Simulation summary

formula	space group	method	remark	energy of formation [eV/atom]
monoclinic Sn2SeS3	C2	r²SCAN	-	-0.42
cubic AlVNb6	Pm-3	rev-vdW-DF2	doubtful: it includes the strain energy of another functional's geometry	-0.08
CsC2N2Br	R-3m	PET-MAD-S 1.6 (machine-learned potential)	-	-0.02
cubic SnPd7	Fm-3m	r²SCAN	-	-0.27